{"formula": "gaseous TiCl4(CO)", "case": "name: carbonyltetrachlorotitanium", "xc": "binary-encounter-Bethe (BEB) theory on Hartree-Fock orbitals with an ωB97M-V threshold", "remark": "not checked against measurements; Hartree-Fock's electronic state may differ from DFT's", "electron-impact ionization rate coefficient (Maxwellian electrons, kT = 2 eV) [m³/s]": 2e-16, "electron-impact ionization rate coefficient (Maxwellian electrons, kT = 3 eV) [m³/s]": 2.2e-15, "electron-impact ionization rate coefficient (Maxwellian electrons, kT = 5 eV) [m³/s]": 1.8e-14, "electron-impact ionization rate coefficient (Maxwellian electrons, kT = 10 eV) [m³/s]": 1.1e-13}
{"formula": "dissociative attachment process e + TiI2 → I + TiI⁻ in the gas phase", "xc": "ωB97M-V//ωB97X-D3(BJ)", "remark": "not checked against measurements", "thermochemical threshold energy at 0 K [eV]": 2.21}